We ran r2SCAN on Mg on Hf's site next to interstitial Cu in monoclinic HfO2 (P21/c) (in its lowest form at each charge) (remark: not checked against measurements) and found that its acceptor level (0/−) above Ev is 2.44 eV, its linear pressure coefficient of ε(0/-1) − E_VBM is 6 meV/GPa and its shift per unit pressure of the (0/-1) trap depth measured from the conduction band edge, EC − ET is -1 meV/GPa.
When interstitial H next to interstitial H in 4H-SiC (P63mc) (in its lowest form at each charge) is calculated with HSE06 (remark: the pair may not be bound; not checked against measurements), the transition level (2+/0) above Ev is 0.79 eV, the linear pressure coefficient of ε(+2/0) − E_VBM is -6 meV/GPa and the shift per unit pressure of the (+2/0) trap depth measured from the conduction band edge, EC − ET is 8 meV/GPa.
We ran DD-r²SCAN on antisite nitrogen on the silicon sublattice in beta-N4Si3 (net spin 1 μB at charge 0 and 0 μB at charge -1, in a metastable form at charge 0) and found that its acceptor level (0/−) above Ev is 2.33 eV and its acceptor level (0/−) below Ec is 4.62 eV.
When Pt on Si's site next to Sn on Si's site in diamond cubic Si (Fd-3m) (net spin 0 μB at charge +2 and 1 μB at charge +1) is calculated with r2SCAN (remark: one charge would lose its carrier to a band; this method missed its lab check), the double donor level (2+/+) above Ev is -0.06 eV and the double donor level (2+/+) below Ec is 0.84 eV.
When Mo-substitutional Ge in freestanding ML 2H-MoS2 is calculated with rev-vdW-DF2 (remark: such values missed their lab check), the donor level (+/0) above Ev is -0.02 eV, the donor level (+/0) below Ec is 1.74 eV, the charge-state transition energy E(+1/0) on the absolute vacuum scale is -6.18 eV, the acceptor level (0/−) above Ev is 0.89 eV, the acceptor level (0/−) below Ec is 0.83 eV and the charge-state transition energy E(0/-1) on the absolute vacuum scale is -5.27 eV.
When the manganese interstitial in GaInO4Zn (R3m) is calculated with DD-RSH-CAM (remark: a lower state may be missing; less sure for a partly filled d or f shell; the host's gap may be too wide; the guest may have taken a host atom's site; this method missed its lab check), the triple donor level (3+/2+) above Ev is 2.18 eV and the triple donor level (3+/2+) below Ec is 2.29 eV.